DFT results

gaseous Hf(NMe2)2; PBE0-D3(BJ); molecular dipole: 1.22 D; HOMO eigenvalue: -4.33 eV; calculated HOMO-LUMO energy gap: 3.31 eV; ZPVE: 425.6 kJ mol⁻¹; molar entropy under standard conditions of pressure, 298 K: 428 J/(mol K); ω of the strongest IR band (harmonic): 3026 cm^-1
gaseous Ge(vinyl)2, name: divinylgermanium; ωB97M-V without VV10//ωB97X-D3(BJ); μ_tot: 0.79 D
an isolated pair of neutral Ag and Ta atoms, lowest electronic state found, positive if the Ta end is positive; scalar-relativistic r2SCAN; μ at 0.4 Å separation: 0.01 D; μ at 0.45 Å separation: 0.65 D; μ at 0.5 Å separation: 1.52 D; μ at 0.6 Å separation: -0.07 D; μ at 0.7 Å separation: -0.88 D; μ at 0.8 Å separation: 3.50 D
gaseous GeH3(NiPr2); PBE0-D3(BJ); molecular dipole: 0.75 D; HOMO eigenvalue: -5.97 eV; calculated HOMO-LUMO energy gap: 5.73 eV; ZPVE: 572.9 kJ mol⁻¹; molar entropy under standard conditions of pressure, 298 K: 444 J/(mol K); ω of the strongest IR band (harmonic): 2076 cm^-1
gaseous SiF(CH3)3; PBE0-D3(BJ); magnitude of the electric dipole moment, μ: 1.84 D; energy of the highest occupied molecular orbital (HOMO): -8.59 eV; calculated HOMO–LUMO energy gap: 8.31 eV; zero-point vibrational energy: 297.4 kJ mol⁻¹; molar entropy in the standard state at 298 K: 352 J/(mol K)
gaseous Ag(hfac), hfac: hexafluoroacetylacetonato; PBE0-D3(BJ); molecular dipole: 4.75 D; HOMO eigenvalue: -7.44 eV; calculated HOMO-LUMO energy gap: 4.45 eV; ZPVE: 174.4 kJ mol⁻¹; molar entropy under standard conditions of pressure, 298 K: 490 J/(mol K); ω of the strongest IR band (harmonic): 1191 cm^-1
gaseous MoO(Me-amd)2, name: bis(N,N'-dimethylacetamidinato)oxomolybdenum; ωB97M-V without VV10//ωB97X-D3(BJ); μ_tot: 6.85 D
gaseous NFCl2; PBE0-D3(BJ); molecular dipole: 0.71 D; HOMO eigenvalue: -8.66 eV; calculated HOMO-LUMO energy gap: 5.98 eV; ZPVE: 20.1 kJ mol⁻¹; molar entropy under standard conditions of pressure, 298 K: 294 J/(mol K); ω of the strongest IR band (harmonic): 900 cm^-1